Computed values

| formula | symmetry | functional | computed bandgap energy [eV] |
|---|---|---|---|
| rhombohedral F6 Sn1 V1 | R-3 | r2SCAN+U | 1.30 |